Simulation summary

Bi2SO6 (Ccce) by HSE06 → theoretical energy band gap 3.74 eV
SrMg4AsP7 (P1) by HSE06 → theoretical energy band gap 1.44 eV